First-principles data

Formula & Symmetry & Functional & Remark & Result \\
\hline
La2PbSnO6 & R3, No. 146 & PBEsol & - & E_f -2.5 eV atom⁻¹ \\
Rb2TaBr2I4 & I4/mmm, No. 139 & TASK & doubtful: a missing or small moment may come from starting with too little spin, or none & density of states within about 0.2 eV of the Fermi energy 0.496 states/eV per atom \\